DFT results

With DFT-r2SCAN, we obtain for a Zn atom (bonded to 4 O; 2.40 Å from the defect) at interstitial H (charge -1; as a hydroxyl; nearest metals Zn at 2.4 Å, Ga at 2.4 Å, Ga at 2.5 Å, In at 2.7 Å and Zn at 2.7 Å) in amorphous InGaZnO4 (cooled at 270 K/ps) (remark: not checked against measurements; a learned potential made the glass; the structure isn't a minimum in HSE06; it may ionize in a larger cell; metals trap two of the electrons, and in HSE06 such forms are almost never as stable as charge +1; without the cell's charged background, about 0.2 eV higher per unit of positive charge; with the core hole its sign may differ) a Zn 1s BE shift (initial state only) vs. mean Zn BE of the defect-free film of -0.22 eV and a Zn 1s binding energy shift in the initial-state approximation, relative to the same atom without the defect of 0.26 eV.